Computed values

an O vacancy near the interface of HfO2/SiO2 on Si0.75Ge0.25(001) strained to Si, 2.6 Å into the amorphous SiO2 from interface 1, the upper (001) face of Si0.75Ge0.25 against SiO2, total charge 0, reaction: among the atoms of Si-Si + H2, a step that breaks H-H and forms Hf-O, Si-H and Si-H
functional: r²SCAN+rVV10 + transition-state theory with a kT/h prefactor
remark: one path at one site in one model; a more direct path may be much lower; not checked against measurements
log10 of the backward rate constant in s⁻¹, including ZPE correction, at 125 °C: -33.8
log10 of the backward rate constant in s⁻¹, including ZPE correction, at 400 °C: -14.5

O-vacancy defect near the interface of an amorphous Al2O3 film on amorphous InGaZnO4, 2.4 Å into the amorphous InGaZnO4 from interface 1, total charge 0, reaction: the O vacancy + H2 → 2 H on its cations
functional: HISS + transition-state theory with a kT/h prefactor
remark: one path at one site in one model; not checked against measurements
log10 of the backward rate constant in s⁻¹, including ZPE correction, at 125 °C: -8.8
log10 of the backward rate constant in s⁻¹, including ZPE correction, at 400 °C: 0.3